Simulation summary

DFT-PBEsol predicts that Si2GeSn (Pmm2) (+1.5% biaxial strain in the (001) plane) has a speed of sound (shear waves, polycrystal) of 3.200 km s⁻¹ and an elastic-constant Debye temperature TD of 364.4 K.
DFT-PBEsol gives La2BiSb (P4/mmm, tetragonal) a speed of sound (shear waves, polycrystal) of 2.007 km s⁻¹ and an elastic-constant Debye temperature TD of 204.7 K.
Stillinger-Weber (force field) gives ordered HgTe0.75S0.25 (P-43m, cubic) a speed of sound (shear waves, polycrystal) of 1.405 km s⁻¹ and an elastic-constant Debye temperature TD of 149.1 K.
DFT-PBEsol predicts that ordered Zn0.25Hg0.75S (P-43m, cubic) has a speed of sound (shear waves, polycrystal) of 1.656 km s⁻¹ and an elastic-constant Debye temperature TD of 193.1 K.
DFT-PBEsol predicts that InB3P4 (I-42m, tetragonal) has a speed of sound (shear waves, polycrystal) of 4.887 km s⁻¹ and an elastic-constant Debye temperature TD of 662.0 K.
DFT-PBEsol predicts that GaAlP2 (P3m1) (+1% biaxial strain in the (0001) plane) has a speed of sound (shear waves, polycrystal) of 3.849 km s⁻¹ and an elastic-constant Debye temperature TD of 464.2 K.
DFT-PBEsol gives wurtzite cadmium telluride a speed of sound (shear waves, polycrystal) of 1.540 km s⁻¹ and an elastic-constant Debye temperature TD of 158.8 K. In the lab, CdTe (F-43m) shows a Debye temperature of 162.7 K (single crystal, from elastic constants). In the lab, CdTe (zincblende, F-43m) shows a transverse speed of sound of 1.7 km/s (300 K).
optB88-vdW predicts that LaSc3As4 (Pm-3m, cubic) has a speed of sound (shear waves, polycrystal) of 3.113 km s⁻¹ and an elastic-constant Debye temperature TD of 358.9 K.
DFT-PBEsol predicts that AlBP2 (R3m, rhombohedral) (-0.8% [0001] uniaxial strain) has a speed of sound (shear waves, polycrystal) of 5.227 km s⁻¹ and an elastic-constant Debye temperature TD of 688.1 K.
DFT-PBEsol gives TaTiC2 (P4/mmm, tetragonal) a speed of sound (shear waves, polycrystal) of 4.631 km s⁻¹ and an elastic-constant Debye temperature TD of 696.8 K.
PET-OMAD-S (machine-learned potential) predicts that Cr3Mo (Fm-3m, cubic) has a speed of sound (shear waves, polycrystal) of 3.275 km s⁻¹ and an elastic-constant Debye temperature TD of 474.9 K.
PET-OMAD-S (machine-learned potential) predicts that PtAu (P4/mmm) has a speed of sound (shear waves, polycrystal) of 1.290 km s⁻¹ and an elastic-constant Debye temperature TD of 173.6 K.
DFT-PBE gives ordered LiBr0.25Cl0.75 (Pm-3m, cubic) a speed of sound (shear waves, polycrystal) of 2.778 km s⁻¹ and an elastic-constant Debye temperature TD of 349.4 K.
DFT-PBEsol gives InI (indium(I) iodide) (Cmcm, orthorhombic) a speed of sound (shear waves, polycrystal) of 1.383 km s⁻¹ and an elastic-constant Debye temperature TD of 140.6 K.
DFT-PBE gives ordered Li2Se0.25S0.75 (Pm-3m, cubic) a speed of sound (shear waves, polycrystal) of 3.953 km s⁻¹ and an elastic-constant Debye temperature TD of 513.0 K.
DFT (LDA) gives ordered Sr0.5Ca0.5O (P4/mmm, tetragonal) a speed of sound (shear waves, polycrystal) of 4.025 km s⁻¹ and an elastic-constant Debye temperature TD of 541.4 K.
MACE-MPA-0 (machine-learned potential) predicts that FeAg3 (Pm-3m, cubic) (remark: not the ground state) has a speed of sound (shear waves, polycrystal) of 1.809 km s⁻¹ and an elastic-constant Debye temperature TD of 236.7 K.
DFT-PBEsol gives rutile GeO2 (P42/mnm) (-1.2% biaxial strain in the (001) plane) a speed of sound (shear waves, polycrystal) of 4.658 km s⁻¹ and an elastic-constant Debye temperature TD of 734.4 K. In the lab, unstrained GeO2 (rutile, P42/mnm) shows a transverse speed of sound of 4.9 km/s (298 K). In the lab, unstrained GeO2 (tetragonal, P42/mnm) shows a Debye temperature of 870 K.
PET-OMAD-S (machine-learned potential) gives Ni3OsAl4 (Im-3m, cubic) a speed of sound (shear waves, polycrystal) of 3.264 km s⁻¹ and an elastic-constant Debye temperature TD of 470.5 K.
DFT-PBEsol predicts that ordered BeTe0.5Se0.5 (P-4m2, tetragonal) has a speed of sound (shear waves, polycrystal) of 3.099 km s⁻¹ and an elastic-constant Debye temperature TD of 379.8 K.
DFT-PBEsol gives ordered Sn0.5Si0.5C (P-4m2, tetragonal) a speed of sound (shear waves, polycrystal) of 4.711 km s⁻¹ and an elastic-constant Debye temperature TD of 661.8 K.
DFT-PBEsol predicts that Ga2InN3 (P3m1, trigonal) has a speed of sound (shear waves, polycrystal) of 3.498 km s⁻¹ and an elastic-constant Debye temperature TD of 498.4 K.
PET-OMAD-S (machine-learned potential) gives La3PbTe4 (Pm-3m) a speed of sound (shear waves, polycrystal) of 1.399 km s⁻¹ and an elastic-constant Debye temperature TD of 147.2 K.
DFT-PBEsol predicts that Ge2SiC (P-4m2) (-3% uniaxial strain along [001]) has a speed of sound (shear waves, polycrystal) of 3.950 km s⁻¹ and an elastic-constant Debye temperature TD of 516.7 K.
PET-OMAD-S (machine-learned potential) gives RhPt (P4/mmm, tetragonal) a speed of sound (shear waves, polycrystal) of 2.700 km s⁻¹ and an elastic-constant Debye temperature TD of 371.0 K.
DFT-PBEsol gives BaCO3 (barium carbonate) (R3m, rhombohedral) (+4.5% [0001] uniaxial strain) a speed of sound (shear waves, polycrystal) of 2.337 km s⁻¹ and an elastic-constant Debye temperature TD of 314.0 K.
DFT (LDA) predicts that ordered Sc0.5Al0.5N (P4/mmm, tetragonal) has a speed of sound (shear waves, polycrystal) of 6.622 km s⁻¹ and an elastic-constant Debye temperature TD of 1019 K.
PET-OMAD-S (machine-learned potential) gives Sn3PbTe4 (Pm-3m, cubic) a speed of sound (shear waves, polycrystal) of 1.740 km s⁻¹ and an elastic-constant Debye temperature TD of 182.5 K.
DFT-PBEsol predicts that ordered Sc0.75Al0.25N (I4/mmm, tetragonal) (+1% equibiaxial strain in (001)) has a speed of sound (shear waves, polycrystal) of 6.128 km s⁻¹ and an elastic-constant Debye temperature TD of 913.7 K.
DFT-PBEsol predicts that ordered Zn0.25Hg0.75Te (P-43m, cubic) has a speed of sound (shear waves, polycrystal) of 1.454 km s⁻¹ and an elastic-constant Debye temperature TD of 151.8 K.
PET-OMAD-S (machine-learned potential) gives ordered Hf0.25Ti0.75C (Pm-3m, cubic) a speed of sound (shear waves, polycrystal) of 4.479 km s⁻¹ and an elastic-constant Debye temperature TD of 672.5 K.
PET-OMAD-S (machine-learned potential) gives Pt3Au (Pm-3m, cubic) a speed of sound (shear waves, polycrystal) of 1.381 km s⁻¹ and an elastic-constant Debye temperature TD of 187.3 K.